Computed values

Y2AuAl6Ge4 (R-3m, rhombohedral)
functional: DFT (r2SCAN)
plasma energy ħω_p: 3.98 eV
root-mean-square Fermi velocity: 7.47 ×10⁵ m/s
ρ0λ product: 24.2 ×10⁻¹⁶ Ω m²
smallest intraband plasma frequency: 1.49 eV
plasma frequency along the direction where it is highest: 4.76 eV
electrical resistivity times electron mean free path (ρ·λ) for transport along the best axis: 17.0 ×10⁻¹⁶ Ω m²

Li2NbO2N (C2/c, monoclinic)
functional: DFT (r2SCAN)
r2SCAN band gap without spin-orbit coupling: 1.59 eV